crystal	method	remark	Γ_hop per path in the easiest direction at 250 °C [s⁻¹]	Γ_hop per path in the easiest direction at 400 °C [s⁻¹]
isolated Mo adatom on Cu(111) with 25% Ga in the top layer	transition-state theory on PBEsol with r2SCAN+rVV10's prefactor	not checked against measurements; the added element's arrangement is assumed; only a scale, as the barrier is under 3 kT	6.5e+10	1.2e+11